Relaxed structures from a DFT study of Au on W's site at the 1/2⟨111⟩ edge dislocation in W (Im-3m)

They can include metastable forms and reference structures, such as a clean host or a free molecule. Learned potentials proposed many of the starting structures, and made any amorphous part.

The defect in the dipole's cell (AuW608), relaxed in PBEsol with the first 428 atoms held:
609
Lattice="39.8148 0 0 0.4843 31.2347 -2.5757 0 0 7.7272" pbc="T T T"
W 0.711 15.689 -1.291
W 3.355 15.82 -1.294
W 6.01 15.929 -1.294
W 14.012 15.882 -1.284
W 8.679 15.984 -1.291
W 11.351 15.967 -1.287
W 27.293 19.743 -1.307
W 29.903 19.706 -1.28
W 32.508 19.807 -1.268
W 24.691 19.888 -1.308
W 22.074 20.048 -1.298
W 35.114 19.969 -1.275
W 37.748 20.111 -1.284
W 0.592 20.234 -1.29
W 19.429 20.182 -1.291
W 3.272 20.339 -1.292
W 16.762 20.297 -1.286
W 5.967 20.417 -1.292
W 11.377 20.444 -1.288
W 14.076 20.389 -1.286
W 8.672 20.455 -1.29
W 28.317 24.322 -1.302
W 25.301 24.433 -1.316
W 34.634 24.493 -1.264
W 22.467 24.559 -1.307
W 37.432 24.606 -1.277
W 0.388 24.712 -1.285
W 19.688 24.675 -1.297
W 3.152 24.807 -1.289
W 16.925 24.777 -1.291
W 5.909 24.88 -1.291
W 8.663 24.918 -1.29
W 11.415 24.911 -1.289
W 14.168 24.861 -1.289
W 28.538 28.661 -1.29
W 31.413 28.692 -1.287
W 25.661 28.755 -1.287
W 34.294 28.822 -1.287
W 22.781 28.905 -1.29
W 19.92 29.047 -1.291
W 37.164 28.962 -1.287
W 40.011 29.091 -1.287
W 3.028 29.21 -1.289
W 17.08 29.177 -1.29
W 5.849 29.31 -1.29
W 14.257 29.289 -1.29
W 8.653 29.368 -1.291
W 11.45 29.361 -1.29
W 31.744 24.36 -1.244
W 5.374 9.097 -0.057
W 7.901 9.272 -0.063
W 26.541 22.045 -0.076
W 0.574 0.068 -0.001
W 17.627 0.074 -0.002
W 3.426 0.197 -0.001
W 14.772 0.211 -0.003
W 6.273 0.311 -0.003
W 11.928 0.324 0
W 9.102 0.365 -0.002
W 34.573 4.195 0
W 37.372 4.295 -0.003
W 0.37 4.408 -0.006
W 3.21 4.536 -0.01
W 6.105 4.687 -0.01
W 12.079 4.715 -0.001
W 9.093 4.819 0
W 37.193 8.722 -0.002
W 39.901 8.827 -0.008
W 2.76 8.949 -0.023
W 10.375 9.293 0.041
W 37.052 13.234 0.002
W 39.701 13.363 0
W 2.523 13.502 -0.004
W 5.157 13.643 -0.005
W 7.801 13.742 -0.004
W 13.098 13.666 0.002
W 10.452 13.753 0
W 31.679 17.526 0.002
W 34.318 17.644 0.003
W 36.952 17.787 0.001
W 18.472 17.949 0.001
W 39.592 17.923 -0.003
W 2.43 18.047 -0.005
W 5.097 18.148 -0.005
W 15.82 18.071 0.002
W 7.779 18.21 -0.003
W 10.468 18.217 0
W 13.151 18.166 0.002
W 29.042 21.943 -0.008
W 23.981 22.227 -0.038
W 34.084 22.199 0.041
W 36.724 22.337 0.015
W 21.334 22.366 -0.014
W 18.644 22.481 -0.005
W 39.41 22.452 0.003
W 2.308 22.552 -0.002
W 5.031 22.632 -0.004
W 15.933 22.578 -0.001
W 7.758 22.681 -0.003
W 10.486 22.687 -0.001
W 13.212 22.651 0
W 27.516 26.477 0.012
W 30.499 26.459 -0.01
W 24.566 26.638 -0.007
W 33.462 26.607 0.008
W 21.699 26.785 -0.009
W 36.336 26.751 0.008
W 18.875 26.91 -0.005
W 39.164 26.873 0.003
W 2.158 26.983 0
W 16.072 27.02 -0.002
W 4.952 27.076 -0.002
W 7.733 27.134 -0.003
W 10.508 27.145 -0.002
W 13.285 27.104 -0.001
W 33.269 30.965 0
W 36.119 31.087 -0.002
W 38.972 31.217 -0.001
W 12.895 9.13 0.063
W 31.534 22.019 0.076
W 7.845 6.914 1.249
W 33.685 1.962 1.288
W 36.509 2.071 1.286
W 39.346 2.193 1.285
W 2.385 2.325 1.284
W 13.895 2.44 1.286
W 5.261 2.468 1.286
W 8.141 2.579 1.282
W 11.014 2.568 1.288
W 36.365 6.465 1.286
W 39.13 6.564 1.281
W 2.091 6.674 1.271
W 4.908 6.789 1.259
W 11.331 6.902 1.325
W 36.219 10.936 1.29
W 38.894 11.047 1.287
W 1.731 11.175 1.279
W 4.355 11.326 1.27
W 6.958 11.479 1.267
W 9.565 11.543 1.288
W 12.173 11.461 1.306
W 33.473 15.345 1.292
W 36.124 15.464 1.291
W 38.766 15.598 1.287
W 1.592 15.734 1.284
W 14.896 15.844 1.292
W 4.239 15.86 1.281
W 12.24 15.945 1.29
W 6.899 15.955 1.283
W 9.57 15.986 1.287
W 28.16 19.714 1.275
W 30.771 19.728 1.302
W 25.556 19.831 1.266
W 33.374 19.86 1.307
W 22.949 19.998 1.275
W 35.988 20.02 1.298
W 20.313 20.139 1.283
W 38.631 20.154 1.289
W 1.483 20.271 1.284
W 17.653 20.261 1.288
W 4.169 20.369 1.283
W 6.868 20.435 1.285
W 12.278 20.431 1.289
W 14.973 20.361 1.29
W 9.574 20.457 1.287
W 29.625 24.324 1.299
W 26.275 24.381 1.25
W 32.724 24.407 1.321
W 23.402 24.52 1.266
W 35.573 24.531 1.308
W 20.612 24.637 1.277
W 38.357 24.643 1.295
W 1.309 24.746 1.289
W 17.845 24.745 1.283
W 4.072 24.835 1.286
W 15.086 24.836 1.286
W 6.828 24.898 1.285
W 9.58 24.921 1.286
W 12.332 24.899 1.287
W 26.622 28.713 1.289
W 29.496 28.659 1.29
W 32.372 28.73 1.287
W 23.739 28.855 1.287
W 35.253 28.87 1.289
W 20.871 29.001 1.285
W 38.115 29.006 1.289
W 1.141 29.131 1.288
W 18.025 29.135 1.285
W 3.97 29.246 1.286
W 6.786 29.336 1.285
W 12.383 29.343 1.285
W 15.196 29.255 1.286
W 9.586 29.374 1.285
W 3.644 8.994 2.544
W 6.228 9.16 2.504
W 8.746 9.3 2.54
W 27.375 21.99 2.507
W 24.843 22.174 2.525
W 1.525 0.112 2.575
W 4.377 0.238 2.574
W 15.724 0.166 2.573
W 7.218 0.338 2.571
W 12.874 0.291 2.574
W 10.042 0.362 2.574
W 35.505 4.226 2.575
W 38.308 4.331 2.572
W 1.313 4.449 2.568
W 4.167 4.583 2.566
W 7.089 4.737 2.574
W 13.058 4.661 2.581
W 10.076 4.81 2.566
W 38.098 8.755 2.572
W 0.982 8.865 2.564
W 11.222 9.255 2.642
W 35.28 13.158 2.579
W 37.936 13.276 2.577
W 0.766 13.408 2.574
W 3.401 13.55 2.571
W 13.976 13.623 2.578
W 6.037 13.683 2.571
W 11.336 13.732 2.577
W 8.685 13.758 2.573
W 32.56 17.559 2.578
W 35.196 17.692 2.578
W 37.831 17.834 2.575
W 0.66 17.966 2.572
W 16.705 18.033 2.577
W 3.317 18.084 2.57
W 14.043 18.138 2.578
W 5.99 18.174 2.571
W 8.675 18.219 2.573
W 11.364 18.205 2.576
W 29.852 21.943 2.608
W 32.369 22.081 2.645
W 34.953 22.248 2.605
W 22.222 22.323 2.556
W 19.544 22.444 2.569
W 37.614 22.377 2.585
W 0.498 22.487 2.577
W 16.838 22.548 2.574
W 3.215 22.581 2.572
W 14.12 22.63 2.576
W 5.939 22.653 2.572
W 8.667 22.688 2.573
W 11.395 22.68 2.575
W 28.518 26.434 2.583
W 31.505 26.505 2.575
W 25.536 26.583 2.568
W 22.649 26.739 2.566
W 34.427 26.659 2.583
W 37.282 26.793 2.581
W 19.814 26.871 2.57
W 40.102 26.911 2.577
W 3.09 27.016 2.574
W 17.005 26.986 2.572
W 5.88 27.1 2.573
W 8.658 27.144 2.573
W 11.433 27.137 2.574
W 14.212 27.08 2.574
W 31.377 30.904 2.578
W 34.218 31.004 2.575
W 37.07 31.13 2.574
W 3.022 6.712 3.841
W 5.87 6.835 3.829
W 5.223 11.382 3.842
W 7.826 11.514 3.846
W 26.424 19.783 3.842
W 23.821 19.945 3.847
W 27.263 24.342 3.824
W 24.346 24.479 3.839
W 21.538 24.598 3.849
W 34.625 1.996 3.863
W 37.454 2.111 3.861
W 0.48 2.236 3.86
W 3.342 2.372 3.86
W 14.856 2.39 3.862
W 6.223 2.512 3.862
W 11.973 2.532 3.86
W 9.099 2.584 3.859
W 37.286 6.497 3.86
W 0.238 6.599 3.854
W 8.96 6.919 3.85
W 12.319 6.864 3.899
W 37.113 10.971 3.865
W 39.78 11.088 3.86
W 2.609 11.222 3.852
W 13.041 11.413 3.883
W 10.437 11.53 3.874
W 34.358 15.382 3.868
W 37.005 15.508 3.865
W 39.646 15.643 3.862
W 2.473 15.778 3.858
W 15.778 15.802 3.867
W 5.124 15.897 3.857
W 13.127 15.916 3.867
W 7.788 15.974 3.86
W 10.46 15.981 3.864
W 29.031 19.7 3.86
W 31.639 19.763 3.882
W 34.242 19.916 3.879
W 21.195 20.095 3.856
W 36.866 20.067 3.87
W 18.542 20.222 3.863
W 39.518 20.195 3.863
W 2.377 20.306 3.859
W 15.868 20.331 3.865
W 5.068 20.395 3.859
W 7.77 20.447 3.861
W 13.178 20.412 3.865
W 10.476 20.453 3.863
W 30.748 24.329 3.899
W 33.686 24.453 3.89
W 36.505 24.568 3.879
W 18.767 24.71 3.857
W 39.28 24.678 3.868
W 2.231 24.778 3.863
W 16.005 24.808 3.861
W 4.99 24.859 3.861
W 7.746 24.911 3.861
W 10.498 24.919 3.862
W 13.25 24.882 3.862
W 27.58 28.676 3.862
W 30.454 28.664 3.868
W 24.7 28.804 3.863
W 33.333 28.774 3.864
W 36.209 28.917 3.865
W 21.824 28.954 3.861
W 39.063 29.049 3.864
W 18.971 29.092 3.86
W 2.086 29.171 3.863
W 16.137 29.217 3.861
W 4.91 29.28 3.861
W 13.319 29.319 3.861
W 7.72 29.356 3.861
W 10.518 29.371 3.861
W 16.676 0.12 5.149
W 5.325 0.277 5.149
W 13.822 0.253 5.149
W 8.161 0.356 5.148
W 36.438 4.259 5.149
W 39.246 4.369 5.146
W 2.259 4.491 5.142
W 5.133 4.634 5.141
W 11.078 4.768 5.137
W 39.001 8.79 5.146
W 1.873 8.905 5.135
W 4.513 9.043 5.108
W 7.064 9.223 5.073
W 1.645 13.455 5.149
W 4.278 13.598 5.146
W 6.918 13.717 5.147
W 38.711 17.879 5.149
W 1.544 18.008 5.147
W 4.206 18.118 5.146
W 6.884 18.195 5.147
W 28.222 21.951 5.107
W 25.703 22.115 5.086
W 23.107 22.277 5.124
W 20.442 22.406 5.141
W 17.742 22.515 5.148
W 4.122 22.608 5.147
W 6.848 22.669 5.148
W 29.501 26.424 5.149
W 23.604 26.691 5.143
W 20.755 26.829 5.144
W 17.939 26.949 5.147
W 6.806 27.119 5.148
W 9.583 27.148 5.149
W 15.141 27.052 5.149
W 39.438 0.025 5.15
W 2.475 0.155 5.151
W 10.984 0.347 5.151
W 14.028 4.606 5.156
W 8.095 4.783 5.159
W 36.287 8.69 5.151
W 12.057 9.2 5.225
W 9.556 9.3 5.156
W 36.167 13.195 5.154
W 38.819 13.319 5.152
W 12.218 13.703 5.154
W 9.568 13.762 5.15
W 33.439 17.599 5.154
W 36.074 17.739 5.153
W 17.589 17.992 5.153
W 14.932 18.106 5.154
W 9.572 18.221 5.15
W 12.259 18.189 5.153
W 30.696 21.97 5.212
W 33.223 22.145 5.207
W 35.836 22.293 5.172
W 38.511 22.415 5.157
W 1.403 22.52 5.151
W 15.027 22.606 5.151
W 9.577 22.69 5.15
W 12.304 22.668 5.151
W 26.515 26.529 5.15
W 32.489 26.555 5.159
W 35.384 26.706 5.16
W 38.225 26.834 5.155
W 1.223 26.947 5.152
W 4.022 27.047 5.15
W 12.358 27.123 5.15
W 32.322 30.931 5.152
W 35.168 31.045 5.15
W 38.021 31.173 5.15
W 35.567 2.032 6.438
W 38.399 2.151 6.436
W 1.431 2.28 6.436
W 4.301 2.42 6.437
W 12.933 2.49 6.436
W 7.182 2.55 6.436
W 10.057 2.582 6.439
W 35.444 6.435 6.438
W 38.208 6.53 6.435
W 1.163 6.636 6.426
W 3.961 6.749 6.413
W 6.849 6.882 6.393
W 35.324 10.903 6.442
W 38.005 11.008 6.439
W 0.849 11.131 6.433
W 3.483 11.273 6.424
W 6.089 11.435 6.417
W 8.694 11.537 6.429
W 35.241 15.422 6.443
W 37.886 15.553 6.44
W 13.293 6.811 6.466
W 10.273 6.922 6.451
W 11.304 11.501 6.455
W 19.297 15.623 -1.288
W 16.659 15.759 -1.285
W 26.244 4.107 -0.005
W 29.014 4.094 0.002
W 31.79 4.122 0.002
W 23.452 4.187 -0.001
W 20.663 4.3 0.006
W 17.839 4.415 0.003
W 14.991 4.553 0.006
W 23.552 8.64 -0.043
W 26.278 8.574 0.043
W 29.022 8.552 0
W 31.75 8.574 0.004
W 34.474 8.634 0.002
W 20.856 8.728 -0.015
W 18.155 8.838 0.006
W 15.489 8.967 0.024
W 29.024 13.022 0.001
W 31.713 13.048 0.003
W 23.662 13.141 -0.008
W 26.341 13.066 -0.01
W 34.39 13.124 0.003
W 21.01 13.247 0
W 18.363 13.385 -0.003
W 15.731 13.528 0.002
W 26.38 17.542 -0.005
W 29.029 17.481 -0.001
W 23.743 17.668 -0.005
W 21.111 17.814 -0.002
W 27.611 30.896 -0.001
W 30.435 30.886 0.002
W 24.773 30.989 0.001
W 21.92 31.123 0.001
W 25.276 1.924 1.289
W 28.08 1.869 1.288
W 30.876 1.886 1.288
W 22.457 2.025 1.29
W 19.622 2.153 1.289
W 16.77 2.29 1.288
W 25.362 6.318 1.265
W 28.105 6.32 1.291
W 30.851 6.332 1.29
W 33.608 6.383 1.289
W 19.826 6.531 1.29
W 22.61 6.455 1.301
W 17.056 6.645 1.299
W 14.249 6.764 1.309
W 28.123 10.791 1.288
W 30.826 10.795 1.29
W 33.53 10.848 1.291
W 22.738 10.897 1.291
W 25.43 10.872 1.26
W 20.051 11.027 1.283
W 17.4 11.15 1.291
W 14.776 11.3 1.301
W 25.469 15.328 1.282
W 28.136 15.263 1.285
W 30.808 15.269 1.289
W 22.817 15.445 1.282
W 20.177 15.576 1.285
W 17.539 15.714 1.29
W 18.579 0.027 2.575
W 27.167 4.101 2.579
W 29.939 4.098 2.578
W 32.716 4.143 2.577
W 24.385 4.155 2.576
W 21.588 4.254 2.575
W 18.781 4.373 2.578
W 15.946 4.505 2.583
Au 24.484 8.609 2.58
W 27.256 8.558 2.585
W 29.943 8.555 2.582
W 32.66 8.59 2.579
W 21.708 8.697 2.565
W 35.381 8.661 2.578
W 19.039 8.8 2.575
W 16.372 8.921 2.592
W 13.753 9.07 2.623
W 27.233 13.041 2.575
W 29.92 13.024 2.577
W 24.552 13.113 2.57
W 32.606 13.068 2.578
W 21.888 13.217 2.569
W 19.243 13.34 2.572
W 16.608 13.479 2.576
W 27.261 17.511 2.572
W 29.912 17.485 2.576
W 24.62 17.622 2.571
W 21.988 17.765 2.572
W 19.353 17.905 2.576
W 28.553 30.88 2.576
W 25.72 30.952 2.576
W 22.87 31.076 2.578
W 20.015 31.216 2.575
W 26.301 10.79 3.849
W 26.213 1.897 3.864
W 29.012 1.868 3.865
W 31.81 1.906 3.864
W 23.4 1.988 3.865
W 20.569 2.108 3.865
W 17.724 2.243 3.865
W 29.021 6.317 3.868
W 31.771 6.344 3.867
W 23.496 6.364 3.891
W 26.25 6.36 3.855
W 34.524 6.407 3.865
W 20.746 6.497 3.865
W 17.985 6.607 3.872
W 15.19 6.724 3.883
W 29.024 10.789 3.866
W 31.73 10.809 3.867
W 23.607 10.922 3.878
W 34.426 10.874 3.867
W 20.939 10.987 3.859
W 18.283 11.104 3.865
W 15.646 11.247 3.874
W 26.357 15.3 3.858
W 29.027 15.256 3.863
W 31.698 15.288 3.866
W 23.701 15.402 3.857
W 21.056 15.533 3.861
W 18.418 15.668 3.864
W 28.084 4.102 5.148
W 22.678 8.665 5.108
W 28.122 13.02 5.145
W 25.446 13.08 5.148
W 20.124 13.295 5.147
W 28.144 17.49 5.149
W 25.499 17.578 5.147
W 22.865 17.718 5.147
W 26.668 30.918 5.15
W 25.315 4.134 5.155
W 30.864 4.107 5.155
W 22.518 4.212 5.159
W 33.644 4.166 5.152
W 19.72 4.333 5.154
W 16.895 4.459 5.157
W 25.403 8.589 5.197
W 28.11 8.554 5.168
W 30.838 8.562 5.154
W 33.567 8.611 5.155
W 19.951 8.763 5.155
W 17.261 8.878 5.161
W 14.616 9.017 5.188
W 30.817 13.033 5.154
W 33.499 13.094 5.155
W 22.772 13.186 5.152
W 17.485 13.431 5.15
W 14.854 13.577 5.154
W 30.796 17.5 5.153
W 20.232 17.86 5.15
W 29.494 30.877 5.153
W 23.823 31.033 5.153
W 20.967 31.169 5.152
W 27.148 1.879 6.439
W 29.943 1.874 6.439
W 32.747 1.931 6.44
W 24.339 1.952 6.44
W 21.512 2.064 6.442
W 18.675 2.197 6.442
W 15.813 2.339 6.439
W 27.187 6.328 6.44
W 29.934 6.324 6.442
W 24.429 6.374 6.442
W 32.687 6.362 6.442
W 21.667 6.465 6.442
W 18.907 6.569 6.444
W 27.222 10.8 6.437
W 29.924 10.788 6.441
W 32.628 10.825 6.443
W 24.519 10.861 6.434
W 21.831 10.95 6.434
W 19.167 11.062 6.438
W 16.523 11.196 6.446
W 27.247 15.279 6.434
W 29.917 15.258 6.439
W 32.586 15.314 6.443
W 24.584 15.366 6.433
W 21.936 15.488 6.435
W 16.128 6.685 6.455
W 13.906 11.357 6.457

The defect in the perfect supercell (AuW215), relaxed in PBEsol with the first 40 atoms held:
216
Lattice="21.8559 0 0 10.9279 20.0759 3.8636 0 0 7.7272" pbc="T T T"
W 13.66 0 0
W 14.571 0 2.576
W 14.571 8.923 2.576
W 9.107 13.384 2.576
W 11.839 13.384 2.576
W 14.571 13.384 2.576
W 17.303 13.384 2.576
W 13.66 2.231 3.864
W 13.66 6.692 3.864
W 13.66 11.153 3.864
W 21.856 15.615 3.864
W 24.588 15.615 3.864
W 27.32 15.615 3.864
W 12.749 0 5.152
W 12.749 8.923 5.152
W 10.017 13.384 5.152
W 12.749 13.384 5.152
W 15.481 13.384 5.152
W 18.213 13.384 5.152
W 23.677 17.845 5.152
W 26.409 17.845 5.152
W 11.839 11.153 6.439
W 14.571 11.153 6.439
W 20.035 15.615 6.439
W 22.767 15.615 6.439
W 25.499 15.615 6.439
W 28.231 15.615 6.439
W 13.66 8.923 7.727
W 10.928 13.384 7.727
W 13.66 13.384 7.727
W 16.392 13.384 7.727
W 24.588 17.845 7.727
W 12.749 11.153 9.015
W 15.481 11.153 9.015
W 20.945 15.615 9.015
W 23.677 15.615 9.015
W 26.409 15.615 9.015
W 29.141 15.615 9.015
W 22.767 17.845 10.303
W 25.499 17.845 10.303
W 8.196 0 0.001
W 10.929 0 0.001
W 16.392 0 0
W 1.806 2.182 1.316
W 4.538 2.249 1.28
W 7.289 2.227 1.292
W 10.018 2.23 1.289
W 12.75 2.231 1.289
W 15.48 2.231 1.287
W 18.214 2.232 1.287
W 20.943 2.23 1.285
W 7.29 6.695 1.291
W 10.019 6.693 1.29
W 12.749 6.692 1.289
W 15.48 6.692 1.287
W 23.661 6.734 1.31
W 22.783 4.459 2.53
W 6.37 0.006 2.574
W 9.108 -0.001 2.578
W 11.839 0 2.576
W 17.302 0 2.575
W 20.035 0.001 2.575
W 3.661 4.462 2.623
W 6.374 4.462 2.591
W 9.107 4.461 2.577
W 11.84 4.461 2.577
W 14.571 4.462 2.577
W 17.3 4.461 2.573
W 20.033 4.462 2.576
W 6.37 8.917 2.573
W 9.107 8.924 2.578
W 11.839 8.923 2.576
W 17.302 8.922 2.575
W 20.034 8.923 2.574
W 22.762 8.934 2.58
W 25.501 8.926 2.577
W 22.766 13.386 2.575
W 28.231 13.384 2.576
W 2.732 2.225 3.865
W 5.469 2.229 3.865
W 8.196 2.232 3.866
W 10.928 2.231 3.865
W 16.392 2.231 3.863
W 19.125 2.232 3.861
W 21.852 2.228 3.867
W 5.468 6.695 3.861
W 8.195 6.691 3.866
W 10.928 6.692 3.865
W 16.392 6.692 3.862
W 19.124 6.691 3.861
W 21.852 6.694 3.862
W 24.588 6.698 3.863
W 8.197 11.153 3.863
W 10.929 11.154 3.864
W 16.391 11.154 3.864
W 19.123 11.154 3.864
W 21.853 11.157 3.865
W 24.588 11.156 3.862
W 27.322 11.157 3.861
W 10.929 15.615 3.864
W 13.66 15.613 3.864
W 16.392 15.615 3.865
W 19.123 15.615 3.865
W 30.052 15.615 3.863
W 13.66 20.069 3.865
W 16.395 20.072 3.868
W 18.213 -0.001 5.15
W 20.946 4.461 5.136
W 23.659 4.462 5.105
W 18.212 8.924 5.149
W 23.673 8.926 5.148
W 26.414 8.934 5.146
W 7.286 0 5.153
W 10.018 0 5.152
W 15.481 0 5.151
W 20.95 0.006 5.155
W 4.537 4.464 5.197
W 7.287 4.461 5.151
W 10.02 4.462 5.155
W 12.749 4.461 5.151
W 15.48 4.462 5.151
W 18.213 4.462 5.15
W 7.285 8.922 5.153
W 10.018 8.922 5.152
W 15.481 8.923 5.151
W 20.95 8.917 5.153
W 7.286 13.384 5.152
W 20.945 13.384 5.151
W 23.678 13.385 5.151
W 26.41 13.386 5.151
W 10.016 17.843 5.153
W 12.75 17.846 5.152
W 15.482 17.844 5.151
W 18.215 17.846 5.152
W 20.946 17.846 5.152
W 29.14 17.845 5.152
W 3.66 2.189 6.417
W 6.38 2.229 6.442
W 9.108 2.231 6.441
W 11.84 2.231 6.44
W 14.571 2.231 6.439
W 17.3 2.23 6.438
W 20.03 2.228 6.436
W 6.377 6.693 6.442
W 9.106 6.691 6.441
W 11.84 6.692 6.44
W 14.57 6.692 6.439
W 17.302 6.693 6.438
W 20.031 6.696 6.436
W 22.782 6.674 6.447
W 25.513 6.741 6.412
W 6.376 11.155 6.438
W 9.108 11.154 6.439
W 17.302 11.153 6.44
W 20.033 11.153 6.439
W 22.766 11.155 6.44
W 25.498 11.153 6.439
W 9.106 15.614 6.439
W 11.838 15.613 6.441
W 14.569 15.614 6.44
W 17.303 15.615 6.44
W 11.834 20.065 6.445
W 14.575 20.073 6.443
W 22.783 2.251 6.451
W 19.125 0.001 7.726
Au 2.732 4.46 7.728
W 5.52 4.46 7.738
W 8.21 4.461 7.733
W 10.931 4.462 7.728
W 13.66 4.461 7.727
W 16.389 4.461 7.727
W 19.11 4.462 7.722
W 21.8 4.464 7.716
W 5.467 8.927 7.73
W 8.195 8.922 7.728
W 10.928 8.922 7.728
W 16.391 8.923 7.727
W 19.124 8.923 7.726
W 21.853 8.927 7.723
W 24.588 8.93 7.726
W 8.196 13.384 7.728
W 19.125 13.384 7.726
W 21.856 13.384 7.726
W 24.588 13.386 7.727
W 27.319 13.384 7.727
W 10.926 17.842 7.73
W 13.66 17.843 7.729
W 16.395 17.842 7.726
W 19.125 17.845 7.727
W 21.857 17.845 7.728
W 27.319 17.845 7.727
W 30.051 17.845 7.728
W 4.538 6.672 9.003
W 18.212 6.692 9.014
W 20.94 6.694 9.013
W 7.287 11.153 9.015
W 10.017 11.152 9.015
W 18.212 11.154 9.015
W 20.944 11.155 9.015
W 23.677 11.154 9.014
W 26.41 11.155 9.014
W 10.017 15.615 9.015
W 12.75 15.614 9.016
W 15.482 15.613 9.016
W 18.214 15.614 9.016
W 12.747 20.073 9.014
W 15.487 20.065 9.011
W 20.034 13.385 10.302
W 25.498 13.385 10.302
W 11.838 17.844 10.304
W 14.571 17.845 10.304
W 17.304 17.844 10.303
W 20.036 17.845 10.303
W 28.231 17.846 10.303
W 30.961 17.846 10.303
W 10.925 20.072 11.588
